DFT results

Task: estimate the r²SCAN result for In2AgSbO6 (R3, no. 146).
Answer: electron Frohlich coupling 0.922, electron polaron binding 53 meV, electron polaron mass 0.24 m_e, hole Frohlich coupling 5.61 and mean longitudinal polar phonon 57 meV

Task: estimate the r²SCAN result for Ag2LaSi2 (I4/mmm, no. 139).
Answer: resistivity at 300 K (a) 15 μΩ cm and resistivity at 300 K (c) 15 μΩ cm

Q: What does r²SCAN+U give for inverse spinel Fe2CuO4 (Imma, no. 74) (calculated at 300 K)?
A: The frequency below which heat is carried in 100 nm grains (50%) is 96 cm-1 and the frequency below which heat is carried in 100 nm grains (90%) is 259 cm-1.

Task: estimate the r²SCAN result for Si 2p core-level photoemission in hexagonal Ti5Si3 (reference: silicon, in space group 227).
Answer: binding energy from the Fermi level 98.07 eV, binding energy shift -0.72 eV, initial state part of the shift -0.45 eV and screening part of the shift -0.27 eV

Q: What does r²SCAN give for In3YS6 (P21/m, no. 11)?
A: The rms displacement along one axis at 0 K (Y) is 0.040 Å, the rms displacement along one axis at 0 K (In) is 0.042 Å and the rms displacement along one axis at 0 K (S) is 0.052 Å.

Task: estimate the r²SCAN result for Ga5As3S3 (Pmm2, no. 25) (calculated at 600 K).
Answer: lattice thermal conductivity (a) 8.7 W/(m K), lattice thermal conductivity (b) 3.5 W/(m K) and lattice thermal conductivity (c) 5.7 W/(m K)

Task: estimate the r²SCAN+U and HSE06 result for Cr2Ca3O8 (C2, no. 5).
Answer: elastic constant (C44) 10.2 GPa, elastic constant (C55) 25.9 GPa, elastic constant (C66) 33.1 GPa, elastic constant (C15) 2.2 GPa, elastic constant (C25) 1.2 GPa and elastic constant (C35) 11.8 GPa

Task: estimate the r²SCAN result for C15 Al2Ho.
Answer: root mean square Fermi speed 0.41 ×10⁶ m/s, coupling weighted logarithmic mean phonon energy 19 meV, coupling weighted root mean square phonon energy 24 meV, lambda times mean square phonon energy 250 meV², phonon energy below which half of lambda lies 22 meV and highest phonon energy 50 meV